Q: What does GGA-PBE give for the (110) face of L10 iron platinum (11.4 Å film)?
A: The net magnetic moment μ is 1.6 μ_B/atom.

Task: estimate the MACE-MPA-0 (machine-learned potential) result for ordered Cd0.8Hg0.2S (R3m).
Answer: lowest zone-centre optic mode frequency (negative when imaginary) 22.67 cm-1

Q: What does r²SCAN give for Te replacing As in ordered In0.25Al0.75As0.25P0.25Sb0.5 (Pmm2) (1 in 4)?
A: The substitution energy is 1.0 eV.

Task: estimate the PBE+D3(BJ) result for SnSSe (Cm).
Answer: volume per atom 24 Å3/atom

Task: estimate the PET-OMat-S (machine-learned potential) result for AlWCN (P3m1).
Answer: elastic tensor component C44 30.58 GPa, Voigt-Reuss-Hill Poisson ratio ν_VRH 0.371, longitudinal sound velocity vl (polycrystalline) 5.899 km/s, shear sound speed (polycrystalline) 2.669 km/s and Debye temperature (elastic) 392.1 K

Task: estimate the WC result for ordered Hf0.5Zr0.25Ti0.25O2 (P-42m) (remark: doubtful: it includes the strain energy of another functional's geometry).
Answer: ΔE_mix vs. Pban HfZrO4 and Pban HfTiO4 -8.940 meV per atom

Q: What does DFT-LDA give for Hf3Si3P8 (Imm2)?
A: The lattice parameter a is 7.072 angstrom, the b is 7.509 angstrom and the cell length c is 10.02 angstrom.

Q: What does GGA-PBE give for the (010) surface of monoclinic HfO2 (P21/c) (5.2 Å film)?
A: The E_surf is 2.3 J m⁻².

Q: What does WC give for ordered AlP0.5As0.5 (Pmn21) (remark: doubtful)?
A: The electron band mass is 0.32 m₀.

Q: What does GGA-PBEsol give for the (11-20) face of ordered In0.25Al0.75N (P3m1) (8.0 Å film)?
A: The mean distance to the closest neighbouring atom is 1.879 angstrom, the vertical distance between the film's topmost and bottommost nuclei is 7.094 angstrom and the shortest interatomic contact is 1.779 angstrom.

Task: estimate the GGA-PBEsol result for a neutral interstitial H atom in ordered In0.5Ga0.5N (P3m1) (36-atom cell, from the pure elements) (remark: doubtful: it includes the strain energy of another functional's geometry).
Answer: ΔEf 1.0 eV

Task: estimate the DFT-LDA result for the Pt-Sn compound PtSn4 (Ccce).
Answer: formation energy per atom -0.3 eV per atom